dissociation of adsorbed N(CH₃)₂ into adsorbed CH₃NCH₂ and an adsorbed H atom on Si-terminated PtSi(011) (axes b < a < c)
functional: harmonic transition-state theory on optB88-vdW//rev-vdW-DF2
remark: the same calculation in rev-vdW-DF2 missed its lab check on barriers
log10(kf/s⁻¹) at 200 °C: 4.8
log10(kf/s⁻¹) at 300 °C: 6.0
log10(kf/s⁻¹) at 400 °C: 6.9
log₁₀(k_−1/s⁻¹), reverse step, per site with θ = 1 for each reacting adsorbate, T = 300 °C: 6.5

an adlayer of atomic C on Al-terminated γ-TiAl(110), 1.37 nm² cell
functional: RPBE//rev-vdW-DF2
remark: not checked against measurements; the surface itself rearranges
adlayer formation energy per adsorbate at 2.2/nm², with gaseous CH₄ and H₂ as reference states: 1.58 eV
adlayer formation energy per adsorbate at 11.0/nm², with gaseous CH₄ and H₂ as reference states: 1.74 eV
adlayer formation energy per adsorbate at 11.7/nm², with gaseous CH₄ and H₂ as reference states: 1.77 eV